Calculated properties

## BaAl₂Te₂Se₂ in Cccm, No. 66
r²SCAN (on a learned potential's structures, which DFT didn't relax again where its forces were small, with any size correction from that potential's own relaxations) results
migration barrier for interstitial He along the easiest path: 0.78 eV